* Ag3Zn4In (Pmma): r²SCAN heat of formation 0.01 eV per atom
* Ca2PaN3 (Immm): r²SCAN electric field gradient (EFG) V_zz at calcium nuclei -2.24 ×10²¹ V/m², EFG asymmetry parameter η at the Ca site 0.41, magnitude of C_Q(Ca) 2.21 MHz, frequency of the uppermost Ca NQR line 0.465 MHz, electric field gradient (EFG) V_zz at protactinium nuclei -44.5 ×10²¹ V/m², EFG asymmetry parameter η at the Pa site 0.38
* thallium silver vanadium chloride (TlAg2VCl6) (P1, no. 1): r2SCAN+U+rVV10 shifted to the HSE06 gap n(0) 2.02, clamped-ion dielectric permittivity ε(∞) 4.10, n at 589 nm 2.15, birefringence Δn at long wavelengths 0.047, birefringence at 589 nm 0.109, direct absorption edge (α = 1 μm⁻¹) 2.34 eV
* SrCo3O(PO4)3 (P21/m, no. 11): r2SCAN+U ΔE to next VB (same spin) 0.01 eV
* NaAlP2O7 (P21/c, no. 14): r²SCAN n-type DOS effective mass 0.50 m₀, effective density of states for electrons at room temperature 9e+18 cm^-3, energy separation to the next conduction band 1.62 eV, m_h* 3.9 m₀, DOS effective mass m*_DOS (holes) 5.1 m₀, effective density of states at the valence band edge at room temperature 2.9e+20 cm^-3
* Zr3PdIn4 (P4/mmm): r²SCAN V/N 20.8 A^3/atom
* intermetallic SrNi4In2 (I4/mcm, no. 140): r²SCAN stiffness coefficient c11 131 GPa, stiffness coefficient c12 61.2 GPa, stiffness coefficient c13 61.0 GPa, stiffness coefficient c33 150 GPa, stiffness coefficient c44 31.9 GPa, stiffness coefficient c66 31.8 GPa
* La9In2Al (P4/mmm): r²SCAN average Bader charge of La 0.56 e, average Bader charge of In -1.71 e, average Bader charge of Al -1.63 e
* intermetallic Ti2RhIr5 (Pbam, no. 55), 193Ir Mössbauer resonance: r²SCAN site-averaged isomer shift δ_IS (rel. to Ir metal) 0.82 mm/s
* LiRa4Sb3O12 (Im-3m, no. 229): r²SCAN electric field gradient (EFG) V_zz at lithium nuclei 0.00 ×10²¹ V/m², electric field gradient (EFG) V_zz at radium nuclei -1.21 ×10²¹ V/m², EFG asymmetry parameter η at the Ra site 0.00, electric field gradient (EFG) V_zz at antimony nuclei -31.1 ×10²¹ V/m², EFG asymmetry parameter η at the Sb site 0.00, magnitude of C_Q(Sb) 408 MHz
* C22H18CuLu2N2O18 (P-1, no. 2): r2SCAN+rVV10 onset of opposite-spin states below the top of the valence band 0.34 eV, opposite-spin conduction band edge above the CBM 0.55 eV
* C10H8Br2HgN2S2 (C2/c, no. 15): r2SCAN + SOC r²SCAN bandgap including SOC 3.43 eV
* AsP3 (Cm): r2SCAN+rVV10 stiffness coefficient c11 49.0 GPa, stiffness coefficient c12 8.2 GPa, stiffness coefficient c13 0.4 GPa, stiffness coefficient c22 182 GPa, stiffness coefficient c23 41.4 GPa, stiffness coefficient c33 54.9 GPa
* intermetallic Ti2Ga2Al (P4/m, no. 83): r²SCAN number of 3d electrons per titanium atom in filled states 3.0, normalized first moment of the occupied Ti 3d projected density of states about E_F -1.55 eV, number of 4s electrons per gallium atom in filled states 1.1, normalized first moment of the occupied Ga 4s projected density of states about E_F -6.91 eV, number of 4p electrons per gallium atom in filled states 2.3, normalized first moment of the occupied Ga 4p projected density of states about E_F -3.44 eV
* Rb2Mo(O2)4 (P21/c, no. 14): r2SCAN shifted to the HSE06 gap direct absorption edge (α = 1 μm⁻¹) 3.35 eV, calculated absorption onset energy minus bandgap 0.08 eV, direct absorption edge (α = 10 μm⁻¹) 3.52 eV, direct-transition absorption coefficient α(589 nm) 0.00 per μm, maximum theoretical PV efficiency for a 0.5-micrometer-thick absorber (direct absorption only) 1.8 %
* intermetallic HfRu2Zn (P4/mmm, no. 123): r²SCAN number of 5d electrons per hafnium atom in filled states 3.0, normalized first moment of the occupied Hf 5d projected density of states about E_F -2.87 eV, number of 4d electrons per ruthenium atom in filled states 7.6, normalized first moment of the occupied Ru 4d projected density of states about E_F -2.14 eV, number of 3d electrons per zinc atom in filled states 9.9, normalized first moment of the occupied Zn 3d projected density of states about E_F -6.85 eV
* C24H20N4 (I-42m): r2SCAN+rVV10 K/G 2.16, longitudinal acoustic velocity 4.03 km/s, v_t 2.15 km/s, average acoustic velocity 2.40 km/s, Debye characteristic temperature 343 K, minimum lattice thermal conductivity κ_min 1.1 W m⁻¹ K⁻¹
* intermetallic Ti2V2Zn (I4/mmm, no. 139): r²SCAN λ_dip (reflectance) 420 nm, reflectance R(λ_dip) 51 %
* Tl2Mn2AsS6 (C2/m, no. 12): r²SCAN magnetization 0.33 T, DOS spin polarization at E_F 100 %
* Sr5Ca3Mn3Ti5O24 (P1, no. 1): r2SCAN+U m_h* (2° from a*) 1.7 m₀, hole effective mass at 2° from the b axis 2.5 m₀, hole eff. mass (c direction) 5.0 m₀
* copper rhodium fluoride (Cu3RhF9) (Cc, no. 9): r2SCAN+U total magnetic moment per atom 0.08 μB per atom
* Rh3Pt3B2 (Cmcm): r²SCAN partial DOS of Rh 4d states at E_F per eV and Rh atom 0.90, partial DOS of Pt 5d states at E_F per eV and Pt atom 0.64, partial DOS of B 2p states at E_F per eV and B atom 0.095
* intermetallic CaMgNi2In4 (Amm2, no. 38): r²SCAN magnitude of C_Q(Mg) 6.13 MHz, frequency of the uppermost Mg NQR line 1.68 MHz
* Heusler Co2ZrSn (Fm-3m, no. 225): r²SCAN λ_dip (reflectance) 530 nm, reflectance R(λ_dip) 46 %